Calculated properties

Y3RhIn2Al3 in P-62m / DFT (r2SCAN) / V_zz(Y): -3.11 ×10²¹ V/m² / EFG asymmetry parameter η at the Y site: 0.83 / V_zz(Rh): -2.39 ×10²¹ V/m² / EFG asymmetry parameter η at the Rh site: 0.00 / V_zz(In): -13.4 ×10²¹ V/m² / EFG asymmetry parameter η at the In site: 0.00
LiBa3IrO6 in C2/c / DFT (r2SCAN) / V_zz(Li): -0.142 ×10²¹ V/m² / EFG asymmetry parameter η at the Li site: 0.83 / magnitude of the Li quadrupole coupling constant: 0.138 MHz / Li NQR frequency ν_NQR (highest line): 0.076 MHz
LaCoRu in Imma / DFT (r2SCAN) / V_zz(La): -7.38 ×10²¹ V/m² / EFG asymmetry parameter η at the La site: 0.78 / magnitude of the La quadrupole coupling constant: 36.8 MHz / La NQR frequency ν_NQR (highest line): 7.36 MHz / V_zz(Co): -3.70 ×10²¹ V/m² / EFG asymmetry parameter η at the Co site: 0.07
BaNiPuSe3 in Cmcm / r2SCAN+rVV10 / V_zz(Ba): 2.66 ×10²¹ V/m² / EFG asymmetry parameter η at the Ba site: 0.71 / magnitude of the Ba quadrupole coupling constant: 15.2 MHz / Ba NQR frequency ν_NQR (highest line): 8.20 MHz / V_zz(Ni): 2.58 ×10²¹ V/m² / EFG asymmetry parameter η at the Ni site: 0.80
TlGeSbSe3 in P21/m / r2SCAN+rVV10 / V_zz(Sb): -3.06 ×10²¹ V/m² / EFG asymmetry parameter η at the Sb site: 0.77 / magnitude of the Sb quadrupole coupling constant: 40.2 MHz / Sb NQR frequency ν_NQR (highest line): 11.0 MHz
GeAs2Te4 in R-3m / r2SCAN+rVV10 / V_zz(Ge): 0.81 ×10²¹ V/m² / EFG asymmetry parameter η at the Ge site: 0.00 / magnitude of the Ge quadrupole coupling constant: 3.85 MHz / Ge NQR frequency ν_NQR (highest line): 0.642 MHz / V_zz(As): 0.28 ×10²¹ V/m² / EFG asymmetry parameter η at the As site: 0.00
Li4MnBr6F in F-43m / r2SCAN+U+rVV10 / V_zz(Li): -0.10 ×10²¹ V/m² / EFG asymmetry parameter η at the Li site: 0.00 / magnitude of the Li quadrupole coupling constant: 0.099 MHz / Li NQR frequency ν_NQR (highest line): 0.050 MHz / V_zz(Mn): 0.00 ×10²¹ V/m² / V_zz(Br): 26.4 ×10²¹ V/m²
WTeSe in C2/m / r2SCAN+rVV10 / V_zz(W): -16.4 ×10²¹ V/m² / EFG asymmetry parameter η at the W site: 0.64 / V_zz(Te): 33.8 ×10²¹ V/m² / EFG asymmetry parameter η at the Te site: 0.89 / V_zz(Se): -6.15 ×10²¹ V/m² / EFG asymmetry parameter η at the Se site: 0.34